crystal	symmetry	system	method	remark	out-of-plane strain ε⊥ for the (110) orientation [%]
tetragonal C4HfNbTa2	I4/mmm, #139	+1.5% equibiaxial strain in (110)	PBEsol	-	-0.807
LiNiO2	P4/mmm	+0.75% biaxial strain in the (110) plane	PBE	doubtful	-0.625
tetragonal BaCaO6Ti2	P4/mmm, #123	-2.4% equibiaxial strain in (110)	LDA	-	1.610
chalcopyrite As2GeZn	I-42d, #122	-0.5% equibiaxial strain in (110)	PBEsol	-	0.320
tetragonal Al3RhRu4Ti2	P4mm, #99	-0.75% equibiaxial strain in (110)	PBEsol	-	0.552
tetragonal Cu3Li	I4/mmm, #139	-1.5% equibiaxial strain in (110)	PBE	-	1.337
tetragonal HfO8Ti2Zr	P-4m2, #115	-2.4% equibiaxial strain in (110)	PBEsol	-	2.858
tetragonal HfO8Zr3	P-4m2, #115	-0.8% equibiaxial strain in (110)	PBEsol	-	0.324
tetragonal Fe3NV	P4/mmm, #123	-0.5% equibiaxial strain in (110)	PBEsol	doubtful	0.281
tetragonal InPPt5	P4/mmm, #123	-1% equibiaxial strain in (110)	PBE	-	0.787
tetragonal Co2IrTi	P4/mmm, #123	-1% equibiaxial strain in (110)	r2SCAN	-	0.647
tetragonal GaIn3Se4	I422, #97	+2.4% equibiaxial strain in (110)	PBEsol	-	-1.655
tetragonal KMgP	P4/nmm, #129	-3% equibiaxial strain in (110)	PBEsol	-	1.350
tetragonal HfO6Sr2Zr	I4/m, #87	-1% equibiaxial strain in (110)	PBE	-	0.568
K2HgO2	I4/mmm	-2% biaxial strain in the (110) plane	PBEsol	-	1.239
rutile CrO2	P42/mnm, #136	-2.4% equibiaxial strain in (110)	PBEsol	-	1.058
tetragonal AlCo2Ga	P4/mmm, #123	+1% equibiaxial strain in (110)	PBE	-	-0.681
tetragonal EuLaO8P2	I-4m2, #119	-1% equibiaxial strain in (110)	PBEsol	-	1.532
CuAu-ordered AlGaAs2	P-4m2	+3% biaxial strain in the (110) plane	PBE	-	-2.753
tetragonal Hf3O8Zr	P-4m2, #115	+1% equibiaxial strain in (110)	PBE	-	-0.395
ZrTiS4	I-4m2	+2% biaxial strain in the (110) plane	PBEsol	-	-1.602
Ba2SnTiO6	P4/mmm	+0.5% biaxial strain in the (110) plane	PBEsol	-	-0.304
tetragonal K3NbO9Ta2	P4/mmm, #123	+2% equibiaxial strain in (110)	PBEsol	-	-1.302
TiVO4	I-4m2	-1.2% biaxial strain in the (110) plane	PBEsol	-	1.243
LaYCu2Sb4	P4mm	+1.2% biaxial strain in the (110) plane	PBEsol	-	-0.624
tetragonal HfO6Pb2Ti	P4mm, #99	+1.6% equibiaxial strain in (110)	PBEsol	-	-1.079
CuAu-I-type IrMn	-	+2.4% equibiaxial strain in (110)	PBE	-	-1.685
tetragonal As2BaNiPd	I-4m2, #119	-0.5% equibiaxial strain in (110)	PBEsol	-	0.594
rutile VO2	P42/mnm	+2.4% biaxial strain in the (110) plane	PBEsol	-	-0.893
tetragonal AgInPt6	P4/mmm, #123	+1% equibiaxial strain in (110)	r2SCAN	-	-1.088
tetragonal Al5CuW2	P4/mmm, #123	+0.8% equibiaxial strain in (110)	PBE	doubtful	-0.244
tetragonal O6PbRu2Sr	I-42m, #121	+1% equibiaxial strain in (110)	PBEsol	-	-0.825